First-principles data

- HCO on Ir(111): RPBE//rev-vdW-DF2 (remark: the same calculation in rev-vdW-DF2 missed its lab check) E_f [CH₄(g)/H₂O(g)/H₂(g) reference] 1.79 eV
- methylated amorphous SiO₂ with 2.8 Si-CH₃/nm² and 1.4 OH/nm² (model of SiOCH), reaction C4H12NSi* + H2O → C4H13NOSi + H* at a full inhibitor layer of bis(dimethylamino)dimethylsilane (bound by SiMe2(NMe2)2 + H* → SiC4H12N* + C2H7N; 0.7 per nm²), surface cell area 1.45 nm²: HSE06-D3(BJ)//r2SCAN+rVV10 (remark: r2SCAN+rVV10 missed its lab check on layers' densities and losses; one patch of a glass that a learned potential made; the slab may have a lower form) activation barrier from the adsorbed state 1.68 eV, ETS − E(separated reactants) 1.38 eV, ΔEr for forming the adsorbed products from the non-interacting reactants -0.19 eV, ΔEr for non-interacting reactants going to non-interacting products 0.75 eV, reaction energy for desorption of the gaseous product 0.94 eV
- amorphous Ga-Zn oxide (Ga:Zn = 5:1), O atom (neighbours Ga at 1.89 Å (which has 5 O), Ga at 1.91 Å (3 O), Ga at 2.02 Å (5 O), Zn at 2.39 Å (5 O); 2.32 Å from the defect) at an O vacancy (charge +1; the missing O was bonded to 3 Ga; nearest metals Ga at 1.6 Å, Ga at 2.7 Å, Ga at 2.8 Å, Ga at 3.1 Å and Ga at 3.4 Å): DFT-r2SCAN (remark: a learned potential made the glass; this form is never the stable one in HSE06) local s spin magnetization inside the PAW sphere 0.007 electrons, p-projected spin density integrated over the atomic PAW sphere 0.049 electrons
- aqueous reaction Si(OH)₃-NH₂ + F⁻ + NH₄⁺ (Si–N cleavage, silicon nitride cluster model), 3 extra explicit H2O, [preassociated etchant] = 1 M, associative alternative to the lowest-energy path found: PBE0-D3(BJ)/SMD//B3LYP-D4 (remark: this method missed its lab check; ωB97M-V's Si-N barriers are far below those from measured etch rates) activation free energy at 25 °C (largest rise from the reactants or any earlier minimum) 41.0 kJ/mol
- gas-phase reaction MoO2Cl2(CO) → MoO2Cl2 + CO: PBE0-D3(BJ) (remark: a ligand is only loosely held) initial-state Mo-C bond length for the ligand that is lost 3.073 angstrom, cumulative Wiberg-Mayer bond order of the leaving ligand to the remaining fragment 0.07, sum of Bader atomic charges over the leaving ligand in the reactant 0.01 e, electronic dissociation energy to unrelaxed fragments 16 kJ/mol
- H-terminated Si(001)-(2×1), band of the twist of BH2 bonded to two Ge (one mode per cell) at the reacting site after the step BH3(g) + H* → BH2* + H2(g) (at a surface Ge atom next to Ge), 2.4 nm² surface cell: rev-vdW-DF2 (remark: not checked against measurements; the product may have lower forms) IIR per cell (E ⊥ surface) 0.0 km/mol
- gas-phase EI fragmentation pathway Ir(CO)(NO) + e⁻ → [Ir(NO)]⁺ + CO + 2e⁻: ωB97M-V//ωB97X-D3(BJ) (remark: not checked against measurements; unsure, as CCSD(T) disagrees; includes a large, rough spin-orbit shift) thermochemical threshold at 0 K 10.23 eV
- bare TiSi₂ (C54) (001), tetrakis(dimethylamido)hafnium adsorbed on a full inhibitor layer of (dimethylamino)trimethylsilane (bound by SiMe3(NMe2) → SiC3H9* + C2H6N*; 1.3 per nm²), less one molecule per cell,, cell footprint 1.57 nm², gas pressure set to 10 Pa: transition-state theory on rev-vdW-DF2//r2SCAN+rVV10 (remark: not checked against measurements; the inhibitors move aside, over an unknown barrier; the slab has a lower form; with estimated vibrations) log10 of the equilibrium fractional coverage by the intact molecule at 250 °C, ignoring reactions 0.0